Computed values

CeNiAs (#194), neutral Ce vacancy, 24 atoms per supercell
functional: r2SCAN
remark: doubtful
density of states N(E) averaged over approximately EF ± 0.4 eV: 0.849 states/eV per atom
spin polarization P close to the Fermi level: 61.20 %

TiZrS2Se2 (#164), neutral Zr vacancy, 24 atoms per supercell
functional: rev-vdW-DF2
density of states N(E) averaged over approximately EF ± 0.4 eV: 0.516 states/eV per atom

YCo2Ge2 (#139)
functional: PBEsol
remark: doubtful: the average over energy may be far from the value at the Fermi level itself, and can even change the other way
density of states N(E) averaged over approximately EF ± 0.4 eV: 0.679 states/eV per atom

Ta2VB6 (#166), substitutional Mo on the vanadium site, 1/4 substitution
functional: r2SCAN
density of states N(E) averaged over approximately EF ± 0.4 eV: 0.387 states/eV per atom

Co2PtNi (#47), substitutional Zn on the Pt site, with 25% zinc
functional: PBEsol
density of states N(E) averaged over approximately EF ± 0.4 eV: 1.172 states/eV per atom
spin polarization P close to the Fermi level: -65.69 %
total spin magnetic moment of the cell: 16.96 μB
largest local magnetic moment (spin contribution): 1.704 μB

HfZrTi2N4 (#2)
functional: r²SCAN+SOC
density of states N(E) averaged over approximately EF ± 0.4 eV: 0.392 states/eV per atom

RbAgF3 (#221), neutral Rb vacancy, 35 atoms per supercell
functional: LDA
density of states N(E) averaged over approximately EF ± 0.4 eV: 0.267 states/eV per atom

RuCo5Al6 (#123)
functional: PBE
density of states N(E) averaged over approximately EF ± 0.4 eV: 0.419 states/eV per atom